formula; symmetry; case; method; remark; result
BiSb2Te3; P-3m1; -; r²SCAN+rVV10; -; "vibrational free energy F_vib at T = 50 K 14 meV per atom; vibrational free energy F_vib at T = 100 K 6 meV per atom; vibrational free energy F_vib at T = 200 K -27 meV per atom; vibrational free energy F_vib at T = 298 K -72 meV per atom; vibrational free energy F_vib at T = 600 K -255 meV per atom; vibrational free energy F_vib at T = 1000 K -558 meV per atom"
GaY2SbO7; Imma, no. 74; calculated at 300 K; r²SCAN; -; "cubic anharmonic force as a percentage of the harmonic force at classical thermal displacements 14; percent of heat-carrying phonon scattering due to four-phonon processes 12; percentage contribution of tunneling to thermal conductivity 20"
WLa6O12; R-3, no. 148; holes; r²SCAN+SOC; The holes are so heavy that they may hop rather than move in bands, which the calculation assumes; "maximum PF/τ at 300 K 16 ×10¹⁰ W/(m K² s); maximum PF/τ at 600 K 16 ×10¹⁰ W/(m K² s); maximum PF/τ at 900 K 14 ×10¹⁰ W/(m K² s)"
PdBaAs2; Cmcm, no. 63; -; HSE06+SOC; -; "c-axis electrical conductivity per relaxation time σ/τ of the undoped material at 300 K 470 ×10¹⁸ per Ω m s; c-axis electrical conductivity per relaxation time σ/τ of the undoped material at 600 K 470 ×10¹⁸ per Ω m s; c-axis electrical conductivity per relaxation time σ/τ of the undoped material at 900 K 470 ×10¹⁸ per Ω m s"
ZnNa2GeO4; Pc, no. 7; electrons; HSE06+SOC; -; "thermopower S with 1e+18 carriers/cm³ at 600 K -462 μV K⁻¹; thermopower S with 1e+19 carriers/cm³ at 600 K -268 μV K⁻¹; thermopower S with 1e+20 carriers/cm³ at 600 K -102 μV K⁻¹"
PdBa4O6; R-3c, no. 167; -; r²SCAN; -; "mean on-site force constant Φii of Ba 108 N/m; mean on-site force constant Φii of Pd 452 N/m; mean on-site force constant Φii of O 117 N/m"
Zr3O; R-3c; -; r²SCAN; -; "mean on-site force constant Φii of Zr 173 N/m; mean on-site force constant Φii of O 163 N/m"
CuI; P-3m1, no. 164; electrons; r²SCAN+SOC; -; "maximum power factor per unit relaxation time (PF/τ) for Seebeck magnitudes ≥ 100 μV/K at 300 K 2.1 ×10¹⁰ W/(m K² s); maximum power factor per unit relaxation time (PF/τ) for Seebeck magnitudes ≥ 100 μV/K at 600 K 5.9 ×10¹⁰ W/(m K² s)"